When a complex of a substitutional F impurity at the O site and a substitutional N impurity at the O site (F_{O}–N_{O}) in theta-aluminum oxide (charge -1, spin 1/2, on the O site with 3 Al at a mean 1.83 Å and the O site with 4 Al at a mean 1.93 Å, about C1 symmetry, nucleus: Al with 3 O at 1.77 to 1.80 Å and 1 F at 1.82 Å, with the most spin) is calculated with r2SCAN on HSE06 geometries (remark: this charge is never the stable one), the ²⁷Al nuclear quadrupole coupling constant (NQCC) is 8.70 MHz and the local spin population from Voronoi analysis is 0.268 electrons.
We ran HSE06 on a complex of a substitutional Zr impurity at the Al site and a substitutional Zr impurity at the Al site (Zr_{Al}–Zr_{Al}) in wurtzite aluminum nitride (charge -1, spin 1/2, about Cs symmetry, nucleus: Al with 4 N at 1.80 to 1.92 Å, 3.2 Å from the atom with the most spin, mean of 2 alike) and found that its ²⁷Al nuclear quadrupole coupling constant (NQCC) is -5.01 MHz, its EFG asymmetry (Vxx − Vyy)/Vzz is 0.68, its local spin population from Voronoi analysis is 0.007 electrons, its local s-channel spin population (PAW-sphere projection) is 0.002 electrons, its l = 1 component of the spin population in the atom's PAW sphere is 0.002 electrons and its integrated d spin density inside the atomic PAW sphere is 0.001 electrons.